Simulation summary

formula, system, functional, remark, result
gaseous Co(CO)(NO)(PH3)⁺, "doublet, cation of: carbonyl(nitrosyl)(phosphine)cobalt", ωB97X-D3(BJ), -, Hirshfeld charge on the Co atom 0.26 e; Hirshfeld charge on the carbonyl ligand 0.18 e; Hirshfeld charge on the nitrosyl ligand 0.18 e; Hirshfeld charge on the phosphine ligand 0.38 e; Hirshfeld spin population on the Co atom 1.78; Hirshfeld spin population on the carbonyl ligand 0.00
gaseous CoI3, name: cobalt triiodide, ωB97X-D3(BJ), -, Hirshfeld charge on the Co atom 0.20 e; Hirshfeld charge on each I atom -0.07 e; Hirshfeld spin population on the Co atom 2.73; Hirshfeld spin population on each I atom 0.42
gaseous CoS2⁺, "quintet, rearranged, cation of: cobalt disulfide", ωB97X-D3(BJ), a ground state's spin is unsure, Hirshfeld charge on the Co atom 0.68 e; Hirshfeld charge on each S atom 0.16 e; Hirshfeld spin population on the Co atom 2.45; Hirshfeld spin population on each S atom 0.78
gaseous Co(EtCp)2⁻, "triplet, anion of: bis(ethylcyclopentadienyl)cobalt", ωB97X-D3(BJ), -, Hirshfeld charge on the Co atom 0.09 e; Hirshfeld charge on each ethylcyclopentadienyl ligand -0.55 e; Hirshfeld spin population on the Co atom 1.78; Hirshfeld spin population on each ethylcyclopentadienyl ligand 0.11